Formula	Symmetry	System	Functional	Remark	Conduction-band effective mass [mₑ]	measured
β-CdIn2Se4	I-4, tetragonal	-	GGA-PBEsol	-	0.10	CdIn2Se4 (phase not stated): electron mass 0.15 m_e
tetragonal KSrHfBiO6	P42/mmc, tetragonal	-	GGA-PBEsol	doubtful	0.30	-
tetragonal InAlSb2	P-4m2, tetragonal	-	GGA-PBEsol	-	0.04	-
LiNbO2	P63/mmc	at 4.5 GPa	PBE+SOC	-	1.62	-
tetragonal SnWO5	I4mm, tetragonal	-	LDA+U	-	1.34	-
SnSSe	-	two-dimensional (2D) nanosheet, both in-plane lattice constants changed by +1.6%	r²SCAN+rVV10	doubtful: the differences between the cells may be largely numerical noise or rounding	0.35	-
moissanite-6H (SiC)	-	biaxially strained by +2% in the (10-10) plane, cell otherwise fixed	GFN1-xTB (tight binding)	-	0.60	unstrained SiC (6H, P63mc): electron mass 0.61 m_e
trigonal Cu2ScAlO4	P-3m1, trigonal	-	r²SCAN+rVV10	-	0.63	-
orthorhombic MgZnSSe	Pmm2, orthorhombic	+2% [001] uniaxial strain	GGA-PBE	-	0.18	-
monoclinic Ga4As3P	Cm, monoclinic	-1% equibiaxial strain in (001)	PBE+D3+SOC	-	0.13	GaP0.25As0.75 (alloy, F-43m): electron mass 0.15 m_e (5.7e+18 carriers per cm³, 300 K, n-type, reflectivity and Faraday rotation)
Al2SeS	P-6m2	-	LDA	-	0.49	-
LiAgF4	P21/c	at 5 GPa	GGA-PBEsol	doubtful	5.10	-